Calculated properties

reaction SiIN(CH3)2* → SiN(CH3)2* + I* on Si-terminated ZrSi2(021) (axes c < a < b)
functional: rev-vdW-DF2
remark: this method missed its lab check
activation barrier from the adsorbed reactant: 0.15 eV

the reaction CpH* → (Cp)* + H* on Ni(111)
functional: RPBE//rev-vdW-DF2
activation barrier from the adsorbed reactant: 0.38 eV
energy of the transition state relative to the gas-phase reactant: 0.13 eV

the reaction Ir(CH2CHCH)* → Ir* + CH2CHCH* on Ir(211)
functional: rev-vdW-DF2
remark: this method missed its lab check
activation barrier from the adsorbed reactant: 0.76 eV

loss of one O atom from adsorbed MoOBr₃ to the Mo(110) surface, leaving MoBr₃* and O*
functional: rev-vdW-DF2
remark: this method missed its lab check; a reactant or product has no intact minimum; further bonds break past the saddle
activation barrier from the adsorbed reactant: 0.67 eV

the reaction CH3CH2CH3* → CH3CHCH3* + H* on Si-terminated tetragonal WSi2(112)
functional: optB88-vdW//rev-vdW-DF2
remark: the same calculation in rev-vdW-DF2 missed its lab check
activation barrier from the adsorbed reactant: 1.46 eV
energy of the transition state relative to the gas-phase reactant: 1.07 eV

the reaction TiHNCl* → TiHCl* + N* on N/Ti-terminated TiN(100)
functional: RPBE//rev-vdW-DF2
activation barrier from the adsorbed reactant: 3.09 eV

B-B bond scission in adsorbed B2 to give 2 B* on Ru(0001)
functional: rev-vdW-DF2
remark: this method missed its lab check
activation barrier from the adsorbed reactant: 0.66 eV

the reaction Al(N(CH3)2)2(Cp)* → Al(N(CH3)2)2* + (Cp)* on Al/Rh-terminated RhAl(110)
functional: r²SCAN+rVV10//rev-vdW-DF2
remark: the same calculation in rev-vdW-DF2 missed its lab check; an earlier saddle may be higher
activation barrier from the adsorbed reactant: 0.26 eV
energy of the transition state relative to the gas-phase reactant: -3.10 eV

elementary step CH₃O* + * → CH₃* + O* on C54-TiSi₂(111) with Si termination
functional: rev-vdW-DF2
remark: this method missed its lab check
activation barrier from the adsorbed reactant: 1.41 eV

reaction Mo((CH3)3CNH)((CH3)3CN)(NH2)* → Mo((CH3)3CNH)((CH3)3CN)(NH)* + H* on Mo/N-terminated β-Mo2N(001)
functional: rev-vdW-DF2
remark: this method missed its lab check; the program warned about an electronic state
activation barrier from the adsorbed reactant: 1.18 eV

surface reaction SiFI₂* → SiI₂* + F* on the Si-terminated PtSi(011) surface (axes b < a < c)
functional: optB88-vdW//rev-vdW-DF2
remark: the same calculation in rev-vdW-DF2 missed its lab check
activation barrier from the adsorbed reactant: 0.61 eV

reaction Rh(acac)3* → Rh(CH3C(O)CHC(CH2)O)(acac)2* + H* on Rh(111) precovered with 3.8 NH per nm², 1.57 nm² cell, acac: acetylacetonate
functional: RPBE//rev-vdW-DF2
remark: the reactant is unbound in this method, so this means little
activation barrier from the adsorbed reactant: 0.26 eV

SiH₃SiH₂* → SiH₃* + SiH₂* on TiSi(210) (Si-term., b < c < a)
functional: optB88-vdW//rev-vdW-DF2
remark: the same calculation in rev-vdW-DF2 missed its lab check
activation barrier from the adsorbed reactant: 0.84 eV

the reaction CNH* → NH* + C* on Si-terminated Mo3Si(110)
functional: optB88-vdW//rev-vdW-DF2
remark: the same calculation in rev-vdW-DF2 missed its lab check
activation barrier from the adsorbed reactant: 1.18 eV

reaction W(CH3NCH2)(N(CH3)2)* → W(N(CH3)2)* + CH3NCH2* on W(110)
functional: r²SCAN+rVV10//rev-vdW-DF2
remark: the same calculation in rev-vdW-DF2 missed its lab check
activation barrier from the adsorbed reactant: 1.29 eV

loss of one F atom from adsorbed PF₃ to the Co(0001) surface, leaving PF₂* and F*
functional: optB88-vdW//rev-vdW-DF2
remark: the same calculation in rev-vdW-DF2 missed its lab check
activation barrier from the adsorbed reactant: 1.04 eV
energy of the transition state relative to the gas-phase reactant: -0.45 eV

reaction Hacac* → acac* + H* on Si-terminated CoSi2(111), Hacac: acetylacetone (enol), acac: acetylacetonate
functional: RPBE//rev-vdW-DF2
remark: the reactant is unbound in this method, so this means little
activation barrier from the adsorbed reactant: 0.21 eV

surface reaction AlH(CH₂CHCH₂)_ads → Al(CH₂CHCH₂)_ads + H_ads on CoAl(110), Al/Co termination
functional: rev-vdW-DF2
remark: this method missed its lab check
activation barrier from the adsorbed reactant: 0.03 eV

reaction HF* → F* + H* on Mo/Si-terminated tetragonal MoSi2(110)
functional: rev-vdW-DF2
remark: this method missed its lab check
activation barrier from the adsorbed reactant: 0.37 eV
energy of the transition state relative to the gas-phase reactant: 0.01 eV

elementary step cyclo[C(CH₂CH₃)(SiCl₂)CHCHCHCH]* → C5H4Et* + SiCl₂* on CsCl-type RuSi(110) (Ru/Si termination)
functional: optB88-vdW//rev-vdW-DF2
remark: the same calculation in rev-vdW-DF2 missed its lab check
activation barrier from the adsorbed reactant: 1.03 eV

surface reaction CH₃CH(CH₃)NH_ads → CH₃CH(CH₃)N_ads + H_ads on NiAl(110), Al/Ni termination
functional: rev-vdW-DF2
remark: this method missed its lab check
activation barrier from the adsorbed reactant: 0.88 eV

the reaction RuCl2(CO)* → RuCl(CO)* + Cl* on Al-terminated RuAl(100)
functional: r²SCAN+rVV10//rev-vdW-DF2
remark: the same calculation in rev-vdW-DF2 missed its lab check
activation barrier from the adsorbed reactant: 0.21 eV

CO₂(ads) → CO(ads) + O(ads) on Si-terminated NbSi₂(101̄2)
functional: RPBE//rev-vdW-DF2
remark: the surface itself rearranges; the reactant is unbound in this method, so this means little
activation barrier from the adsorbed reactant: 0.32 eV

the reaction CH3CC* → CH2CC* + H* on N-terminated ε-TaN(10-11)
functional: rev-vdW-DF2
remark: this method missed its lab check
activation barrier from the adsorbed reactant: 0.56 eV

the reaction SiH2CH3* → CH3* + SiH2* on Si-terminated MnP-type RhSi(011) (axes b < a < c)
functional: optB88-vdW//rev-vdW-DF2
remark: the same calculation in rev-vdW-DF2 missed its lab check
activation barrier from the adsorbed reactant: 0.82 eV

ring scission of cyclo[C(CH)CCCHCH]* giving the open chain CHC(C)CHCHC* on Si-terminated NiSi₂(111)
functional: rev-vdW-DF2
remark: this method missed its lab check; the saddle has no imaginary mode on a rigid slab
activation barrier from the adsorbed reactant: 1.79 eV

loss of one Cl atom from adsorbed Al(CH₃)₃Cl to the Cu(111) surface, leaving Al(CH₃)₃* and Cl*
functional: RPBE//rev-vdW-DF2
remark: only an estimate, as no saddle converged; the top lies below the separated reactants or products
activation barrier from the adsorbed reactant: 0.08 eV

HCO(ads) → CO(ads) + H(ads) on Al-terminated Al₃Ta(110)
functional: r²SCAN+rVV10//rev-vdW-DF2
remark: the same calculation in rev-vdW-DF2 missed its lab check
activation barrier from the adsorbed reactant: 1.14 eV

the reaction SiI2OCH3* → SiIOCH3* + I* on Si-terminated TaSi2(10-12)
functional: optB88-vdW//rev-vdW-DF2
remark: the same calculation in rev-vdW-DF2 missed its lab check
activation barrier from the adsorbed reactant: 0.23 eV

the reaction Me-amd* → CH3NC(CH3)NCH2* + H* on Al/Sc-terminated Al3Sc(111), Me-amd: N,N'-dimethylacetamidinate
functional: r²SCAN+rVV10//rev-vdW-DF2
remark: the same calculation in rev-vdW-DF2 missed its lab check
activation barrier from the adsorbed reactant: 1.08 eV

surface reaction Al(CH₃CH(CH₂)CH₃)3F(ads) → Al(CH₃CH(CH₂)CH₃)2F(ads) + CH₃CH(CH₂)CH₃(ads) on IrAl(110) with mixed Al/Ir termination
functional: RPBE//rev-vdW-DF2
remark: a bond is so stretched that an adsorbate may be little more than its pieces; the barrier may be far too high, as the path may not begin at the reactant's lowest pose; the path may not begin at the reactant's pose
activation barrier from the adsorbed reactant: 0.76 eV

cyclo[C(CH₂CH₃)(SiI)CHCHCHCH]* → cyclo[C(CH₂CH₃)(Si)CHCHCHCH]* + I* on Ni-terminated δ-Ni₂Si(100) (axes b < a < c)
functional: rev-vdW-DF2
remark: this method missed its lab check
activation barrier from the adsorbed reactant: 0.10 eV